At the GGA-PBEsol level, 2H-Se₂W shows a calculated widest gap near the Fermi level of 0.831 eV and a calculated gap between filled and empty levels of 0.831 eV. As measured, it has a band gap of 1.2 eV (2H, bulk, indirect).